Simulation summary

Q: What does DFT-HSE06 give for Cs2CaMoF6 in Fm-3m?
A: The computed bandgap energy is 2.16 eV.

Task: estimate the r2SCAN+rVV10 result for Li2InSb (lithium indium antimonide) in Fm-3m, No. 225.
Answer: calculated density 5.03 g cm⁻³, decomposition energy ΔE_d (compound minus competing phases) 87 meV per atom, cohesive energy of the solid 2.60 eV per atom and electronic density of states at the Fermi level N(E_F) 0.02 per eV per atom

Task: estimate the DFT-HSE06 result for NiPS in P2/c, No. 13.
Answer: computed bandgap energy 1.70 eV

Q: What does r2SCAN+rVV10 give for MoVO4F3 in Cmc21, No. 36?
A: The E_f is -2.51 eV per atom.

Q: What does DFT-r2SCAN give for Re2Al in I4/mmm?
A: The mean atomic volume is 14.2 Å3/atom.

Task: estimate the DD-r2SCANH with spin-orbit coupling result for Sr2CaF6 in I4/mmm.
Answer: computed bandgap energy 12.37 eV

Task: estimate the DFT-r2SCAN result for Ca2IrC2 (calcium iridium carbide) in Pnma, No. 62.
Answer: E_f -0.17 eV per atom

Q: What does DFT-r2SCAN give for Sc4S6O23 in P1, No. 1?
A: The E_f is -2.22 eV per atom.